DFT results

Calculations on Zr-site Ta (Ta(Zr)) (next to 4 Mo and 9 Zr) in MoZr5 [P4/mmm] (1 in 20) with r2SCAN+rVV10 yield a substitution energy E_sub of -0.10 eV.
Calculations on S-site Be (Be(S)) in GaS [R-3m] (1 in 14) with PET-MAD-S 1.6+D3(BJ) (machine-learned potential) yield a substitution energy E_sub of 4.78 eV.
Calculations on Ge substituting for Ga (12-fold site) in SrCoGa5 [P4/mmm] (1 in 20) with rev-vdW-DF2 (remark: doubtful: it includes the strain energy of another functional's geometry) yield a substitution energy E_sub of 0.00 eV.
With DFT-r2SCAN, we obtain for Ca-site Ni (Ni(Ca)) in Cu2CaO3 [Pmmn] (1 in 8) a substitution energy E_sub of 3.99 eV.
Calculations on Se-site As (As(Se)) (site 4 of 5) in Sn4HfSe10 [C2/m] (1 in 20) with r2SCAN+D3(BJ) yield a substitution energy E_sub of 1.78 eV.
Calculations on O-site F (F(O)) (4-fold site) in MoNa4N2O2 [P-1] (1 in 8) with r2SCAN+D3(BJ)-ATM (remark: doubtful: it includes the strain energy of another functional's geometry) yield a substitution energy E_sub of 0.35 eV.
Calculations on In-site Hg (Hg(In)) in wolframite TaInO4 [P2/c] (1 in 8) with DFT-r2SCAN yield a substitution energy E_sub of 5.50 eV.
Calculations on In-site Cd (Cd(In)) (site 1 of 2) in GaInAs2 [Pmm2] (1 in 6) with DFT (LDA) (remark: doubtful: it includes the strain energy of another functional's geometry) yield a substitution energy E_sub of 0.76 eV.